DFT results

compound  symmetry  functional  magnetic moment [μB/atom]
cesium calcium bromide (CsCa$_{2}$Br$_{5}$)  I4/mcm, No. 140  DFT (r2SCAN)  0.00
cubic Laves phase YIr$_{2}$  -  DFT (r2SCAN)  0.00
Sb2OS2  C2  r²SCAN+rVV10  0.00
AlSCl  Pca2$_{1}$, No. 29  r²SCAN+rVV10  0.00